1. Ga5AlP2As4 (R3): r2SCAN meta-GGA V/N 21.9 Å³ per atom
2. TiMo2Pt (Ama2): DFT (PBEsol) bulk modulus K 247 GPa
3. Ti5SnIn2O2 (I4/mmm): MACE-MPA-0 (machine-learned potential) bulk modulus K 124 GPa
4. Ta4CuIrAl4 (Amm2): r2SCAN meta-GGA DOS near E_F (about ±0.2 eV) 0.483 states/eV per atom
5. W3S5Se (P3m1): HSE06+D3(BJ) formation energy per atom -0.95 eV atom⁻¹
6. SrCd3C4N8 (R-3m): DFT (PBEsol) bulk modulus K 87 GPa
7. SrAgAsO4 (Cmcm): MS-B86bl hole effective mass (harmonic mean over directions) 1.536 m_0
8. SrCu3O4 (Cmmm), uniaxial strain ∥ [010]: -1.5%, transverse dimensions constant: MACE-MPA-0 (machine-learned potential) (remark: without LO-TO splitting) maximum zone-center phonon frequency (no LO-TO splitting) 529 cm-1
9. RbBaAgVSe4 (I-4): vdW-DF-cx computed energy gap 0.00 eV
10. cubic antiperovskite Ca3AuN: TPSS DOS near E_F (about ±0.2 eV) 0.514 states/eV per atom
11. MoPt2-type VPt2 (Immm), +2% biaxial strain in the (001) plane: r2SCAN meta-GGA lowest Γ-point phonon frequency excluding acoustic modes (imaginary reported as negative) 101.3 cm-1
12. Ti2Bi (I4/mmm), +1% biaxial strain in the (100) plane: r2SCAN meta-GGA lowest Γ-point phonon frequency excluding acoustic modes (imaginary reported as negative) 70.69 cm-1
13. Hf2Pt3Al (R-3m): rMS-RPBEl formation energy per atom -1.04 eV atom⁻¹
14. GaAl3AsSb3 (P3m1): DFT (PBEsol) elastic modulus C44 23.31 GPa, Hill-averaged Poisson ratio 0.282, estimated Vickers hardness (empirical correlation) 4.275 GPa, longitudinal sound speed in the polycrystalline material 4.587 km/s, v_t (polycrystal) 2.528 km/s, θ_D from the mean sound velocity 277.3 K
15. Ba2Sr2AsSbBr2 (P2/m): HSE06 hybrid DFT (remark: doubtful) electron effective mass 0.43 m_0
16. Sr2Au3Ge (R-3m): r2SCAN meta-GGA DOS near E_F (about ±0.2 eV) 0.378 states/eV per atom